Computed values

Crystal & Symmetry & Case & Theory & Remark & Energy of substitution [eV] \\
\hline
tetragonal Mg-Au-Ga compound Mg$_{4}$Au$_{3}$Ga & P4/mmm & Si atom occupying a Ga lattice site, 1 out of 4 & DFT-PBEsol & doubtful & 0.7 \\
B2 VRu & Pm$\bar{3}$m & Y atom occupying a vanadium lattice site, 1 out of 16 & MACE-MPA-0 (machine-learned potential) & - & 0.5 \\
tetragonal hafnium silicide (Hf$_{3}$Si$_{2}$) & P4/mbm & Sb atom occupying a Si lattice site, 1 out of 12 & DFT (LDA) & doubtful: it includes the strain energy of another functional's geometry & 1.2 \\
rhombohedral ordered Sn$_{0.2}$Ge$_{0.2}$Si$_{0.6}$ & R$\bar{3}$m & Bi atom occupying a Sn lattice site, 1 out of 6 & r2SCAN+SOC & doubtful: it includes the strain energy of another functional's geometry & 1.4 \\
hexagonal La-Pt-Al compound LaPt$_{3}$Al$_{2}$ & P6/mmm & Sn atom occupying an Al lattice site, 1 out of 12 & BEEF-vdW & doubtful: it includes the strain energy of another functional's geometry & 1.4 \\
hexagonal Y-V-Sn compound YV$_{6}$Sn$_{6}$ & P6/mmm & Bi atom occupying a Sn lattice site (6-fold site), 1 out of 18 & r2SCAN+SOC & - & 0.9 \\
hexagonal scandium indium nitride (Sc$_{4}$InN$_{3}$) & P6$_{3}$/mmc & vanadium atom occupying a Sc lattice site (3-fold site), 1 out of 24 & DFT-PBEsol & doubtful & 1.5 \\
Pt2Ni3CuAl6 & Cm & Au substituting for Pt (next to 8 Al, 1 Cu, 4 Ni and 1 Pt), 1 in 6 & OFR2 & doubtful: it includes the strain energy of another functional's geometry & 1.6 \\
hexagonal tantalum lead sulfide (Ta$_{3}$PbS$_{6}$) & P6$_{3}$/mcm & Nb atom occupying a Ta lattice site (site 1 of 2), 1 out of 12 & MACE-MPA-0 (machine-learned potential) & - & 0.0 \\
CsCuS & Cmcm & Se substituting for S, 1 in 12 & DFT-PBEsol & - & 0.3 \\
orthorhombic Ta-Ir compound TaIr$_{2}$ & Pnma & Ti atom occupying a Ta lattice site, 1 out of 8 & PET-OMat-S (machine-learned potential) & - & -0.4 \\
trigonal zirconium tungsten molybdenum sulfide (ZrWMo$_{2}$S$_{8}$) & P3m1 & Fe atom occupying a Mo lattice site (site 2 of 2), 1 out of 8 & PET-OMat-S (machine-learned potential) & doubtful: it includes the strain energy of another functional's geometry & 2.6 \\
PdIn & P6/mmm & Cd substituting for In (site 2 of 2), 1 in 18 & DFT-PBEsol & doubtful & 0.4 \\
Mg4Ta3TiN8 & R-3m & O substituting for N (next to 3 Mg, 2 Ta and 1 Ti), 1 in 16 & SevenNet-0 (machine-learned potential) & - & -1.9 \\
Zr9Mo4O3 & P63/mmc & Hf substituting for Zr (14-fold site), 1 in 18 & BEEF-vdW & - & -0.1 \\
tetragonal Zr-Nb-Au compound Zr$_{4}$NbAu$_{3}$ & P4/mmm & Hf atom occupying a Nb lattice site, 1 out of 4 & r2SCAN+SOC & doubtful: it includes the strain energy of another functional's geometry & -0.1 \\
trigonal InAl$_{5}$N$_{3}$P$_{3}$ & P3m1 & Sb atom occupying a P lattice site (next to 3 Al and 1 In), 1 out of 12 & r2SCAN-L & doubtful: it includes the strain energy of another functional's geometry & 2.5 \\
triclinic Pb$_{2}$Sn$_{2}$SeTe$_{3}$ & P1 & Sb atom occupying a Se lattice site, 1 out of 4 & DFT-PBEsol & - & 1.2 \\
rhombohedral Ni$_{2}$GaGeO$_{6}$ & R3 & In atom occupying a Ga lattice site, 1 out of 4 & DFT-r2SCAN & - & 0.9 \\
ReSeTe & - & S atom occupying a Se lattice site (site 1 of 2) in a sheet, 1 out of 12 & r2SCAN+SOC & doubtful: it includes the strain energy of another functional's geometry & -0.4 \\
triclinic barium copper bismuth telluride (BaCuBiTe$_{3}$) & P$\bar{1}$ & Sb atom occupying a Bi lattice site, 1 out of 6 & r2SCAN+rVV10 & doubtful: it includes the strain energy of another functional's geometry & 0.4 \\
L12 TaIr$_{3}$ & Pm$\bar{3}$m & Ag atom occupying an Ir lattice site, 1 out of 24 & DFT-PBEsol & - & 2.0 \\
orthorhombic CsB$_{2}$TaO$_{6}$ & Pmn2$_{1}$ & S atom occupying an O lattice site (site 1 of 4), 1 out of 24 & r2SCAN+D3(BJ)-ATM & - & 3.3 \\
cubic Rh-Sn compound RhSn$_{2}$ & Fm$\bar{3}$m & Al atom occupying a Sn lattice site, 1 out of 16 & DFT-r2SCAN & - & -0.3 \\